First-principles data

We ran r2SCAN on Mo2RhAl9 in P312 and found that its density of states within about 0.4 eV of the Fermi level is 0.326 states/eV per atom.

When CoIrPt8 in P4/m is calculated with OFR2, the density of states within about 0.4 eV of the Fermi level is 1.230 states/eV per atom, the spin polarisation near the Fermi level is -7.11 %, the largest spin moment on one atom is 2.106 μB and the energy of mixing from CoPt4 and IrPt4 in the I4/m structure is -9.676 meV/atom.

We ran PBEsol on ScRh2CuB in P4/mmm and found that its density of states within about 0.4 eV of the Fermi level is 0.362 states/eV per atom and its highest zone-centre vibration of the computed cell is 712.3 cm⁻¹.

When CdAu2Ag6Zn3 in C2/m is calculated with r2SCAN, the density of states within about 0.4 eV of the Fermi level is 0.258 states/eV per atom, the highest zone-centre vibration of the computed cell is 178.1 cm⁻¹ and the energy of mixing from AuAg2Zn and CdAg2Zn in the P4/mmm structure is 3.291 meV/atom.